monoclinic TiLa2BaO6 (space group C2/m)
functional: r2SCAN
hole mass (harmonic mean over directions): 1.779 m_e

tetragonal ZrAgRb2OF5 (space group I4mm)
functional: optPBE-vdW
hole mass (harmonic mean over directions): 1.731 m_e

Ag2ZnIn2Se4S (space group Cm)
functional: LMBJ
hole mass (harmonic mean over directions): 0.741 m_e

K3La2YTe6 (space group C2/m)
functional: LDA
hole mass (harmonic mean over directions): 0.391 m_e
energy of mixing from KLaTe2 and KYTe2 in the R-3m structure: 4.421 meV/atom

tetragonal Ga6ZnSiN8 (space group P-42m)
functional: PBEsol
remark: doubtful
hole mass (harmonic mean over directions): 0.503 m_e

monoclinic AlCuSeS (space group Pm)
functional: PBEsol
remark: doubtful
hole mass (harmonic mean over directions): 0.868 m_e

Ba4BiTe2I (space group I4/mmm)
functional: MS-PBEl
hole mass (harmonic mean over directions): 0.402 m_e

monoclinic nickel niobate (NiNb2O6) (space group C2/m)
functional: PBEsol
remark: doubtful
hole mass (harmonic mean over directions): 1.358 m_e

rhombohedral ordered Sn0.5Ge1.5SiN4 (space group R3m)
functional: PBEsol
hole mass (harmonic mean over directions): 0.706 m_e
shear modulus (Hill average): 151.7 GPa
Young's modulus (Hill average): 376.4 GPa
elastic constant C11: 487.9 GPa
elastic constant C12: 143.6 GPa

tetragonal TaRb2CsTe4 (space group I-42m)
functional: r2SCAN
hole mass (harmonic mean over directions): 0.899 m_e

triclinic ordered AlSeBr0.25Cl0.25I0.5 (space group P1)
functional: r2SCAN+D3(BJ)-ATM
remark: doubtful
hole mass (harmonic mean over directions): 0.731 m_e

tetragonal SnCaAs2 (space group I-42d)
functional: r2SCAN
hole mass (harmonic mean over directions): 0.368 m_e

tetragonal Cs2GeCl2Br2 (space group I4/mmm)
functional: LDA
hole mass (harmonic mean over directions): 0.264 m_e

orthorhombic HfCdAg2S2Te2 (space group Fmm2)
functional: optB88-vdW
hole mass (harmonic mean over directions): 0.587 m_e

tetragonal CuLi2RbS2 (space group I4/mmm)
functional: optB88-vdW
hole mass (harmonic mean over directions): 1.174 m_e

In4Se3S3 (space group Cm)
functional: LDA
remark: doubtful
hole mass (harmonic mean over directions): 0.888 m_e

In2CH2 (space group P-3m1)
functional: LDA
remark: doubtful
hole mass (harmonic mean over directions): 0.282 m_e

tetragonal ordered MgGe0.5Si0.5N2 (space group I-4)
functional: AK13
remark: doubtful
hole mass (harmonic mean over directions): 1.680 m_e

triclinic ordered ZnAl0.25Ga0.75PO (space group P1)
functional: r2SCAN
hole mass (harmonic mean over directions): 1.011 m_e
highest zone-centre vibration of the computed cell: 640.7 cm⁻¹
energy of mixing from ZnGaPO and ZnAlPO in the Pca21 structure: 0.153 meV/atom

orthorhombic ordered Al0.5In0.5OCl (space group Pmm2)
functional: LDA
hole mass (harmonic mean over directions): 1.317 m_e
shear modulus (Hill average): 32.41 GPa
Young's modulus (Hill average): 79.85 GPa
Poisson's ratio (Hill average): 0.232

orthorhombic ordered AlP0.2As0.8 (space group Imm2)
functional: PBEsol
hole mass (harmonic mean over directions): 0.299 m_e
shear modulus (Hill average): 40.73 GPa
Young's modulus (Hill average): 103.5 GPa
Poisson's ratio (Hill average): 0.270
Vickers hardness (empirical estimate): 6.151 GPa

tetragonal ZrK2Br5I (space group I4mm)
functional: r2SCAN
remark: doubtful
hole mass (harmonic mean over directions): 1.059 m_e

tetragonal ordered Cs0.5Rb0.25K0.25H (space group P4/mmm)
functional: r2SCAN
hole mass (harmonic mean over directions): 0.749 m_e
highest zone-centre vibration of the computed cell: 608.8 cm⁻¹

trigonal Ta2SrS6 (space group P-31m)
functional: PBEsol
hole mass (harmonic mean over directions): 0.609 m_e
shear modulus (Hill average): 13.27 GPa
Young's modulus (Hill average): 36.15 GPa
elastic constant C11: 93.51 GPa
elastic constant C12: 53.44 GPa
elastic constant C13: 35.53 GPa

tetragonal ordered Ba0.25Sr0.75S (space group P4/mmm)
functional: PBEsol
hole mass (harmonic mean over directions): 0.501 m_e
shear modulus (Hill average): 31.51 GPa
Young's modulus (Hill average): 78.39 GPa
elastic constant C11: 90.33 GPa
elastic constant C12: 44.33 GPa

Ca2HgSSe2 (space group Cmc21)
functional: LDA
hole mass (harmonic mean over directions): 0.936 m_e

Lu3H3I2ClBr3 (space group Cm)
functional: rVV10
hole mass (harmonic mean over directions): 1.405 m_e
shear modulus (Hill average): 16.73 GPa
Young's modulus (Hill average): 42.36 GPa
Poisson's ratio (Hill average): 0.266

monoclinic AgLaCaTe3 (space group P21/m)
functional: PBEsol
hole mass (harmonic mean over directions): 0.364 m_e
shear modulus (Hill average): 21.69 GPa
Young's modulus (Hill average): 55.09 GPa
Poisson's ratio (Hill average): 0.270
longitudinal speed of sound in a polycrystal: 3.347 km/s

orthorhombic ordered Sc0.25Ga0.25Al0.5N (space group Cmmm)
functional: HLE17
hole mass (harmonic mean over directions): 0.658 m_e

monoclinic SnPb3SeS3 (space group Cm)
functional: r2SCAN
remark: doubtful: the cells may differ in a second way, such as a distortion that only some of them made, so their differences needn't come from the stated change
hole mass (harmonic mean over directions): 0.139 m_e

orthorhombic ordered Rb0.5K0.5AuSe0.5S0.5 (space group Amm2)
functional: r2SCAN
hole mass (harmonic mean over directions): 0.874 m_e

monoclinic PbCa2Cl6 (space group C2/m)
functional: LDA
hole mass (harmonic mean over directions): 1.609 m_e